DFT results

Task: estimate the LDA on r2SCAN+rVV10 geometries result for a shorted capacitor of polar (Pca21) Hf0.5Zr0.5O2 (001) between Mo(110) electrodes (8 cation planes thick, ordered alloy, bcc Mo strained to fit the film, abrupt single-domain model, polarization counted from cubic fluorite, with W in place of the metal of the electrode's first plane at its top interface, at the top electrode) (remark: the same calculation in r2SCAN+rVV10 missed its lab check; includes any change in the interface's bonding).
Answer: ΔφBn on switching P from pointing toward the electrode to pointing away from it -0.45 eV

Task: estimate the r2SCAN meta-GGA result for interstitial W diffusion in trimolybdenum silicide [Pm-3n].
Answer: tungsten Bader net charge in the minimum-energy state -0.14 e, m_W, lowest-energy state 0 μ_B, relaxation volume in the lowest-energy state 26.6 Å3, shortest W–Si interatomic distance in the most stable configuration 2.47 Å and shortest W–Mo interatomic distance in the most stable configuration 2.70 Å

Task: estimate the ωB97X-D3(BJ) result for the post-reactive complex for IrH3F3 + AlH3 → IrH4F2 + AlH2F (ligand exchange, gas phase) (quartet PES).
Answer: length of the shorter additional bond between the reactants (F-Al) 1.79 Å, Mayer bond order of the shorter additional F-Al bond between the two reactants 0.69, F···Al separation in the longer of the additional bonds joining the reactants 1.80 Å, Mayer bond order of the longer additional F-Al bond between the two reactants 0.68, Hirshfeld partial charge summed over the first reactant's atoms -0.37 e and integrated spin density on the atoms of reactant 1 1.83

Task: estimate the r2SCAN meta-GGA result for an O vacancy holding one H in amorphous Ga-Zn oxide (Ga:Zn = 5:1) (remark: a learned potential made the glass; not checked against measurements; leaves out levels buried in the valence band).
Answer: site-to-site standard deviation of the filled Kohn-Sham defect level, q = -1 0.22 eV